Calculated properties

crystal	space group	case	method	theoretical E_gap (HOMO-LUMO) [eV]
LiTl₂FeF₆	Fm3̄m, no. 225	neutral F interstitial (Fᵢ), 30-atom supercell	PBEsol+U	0.206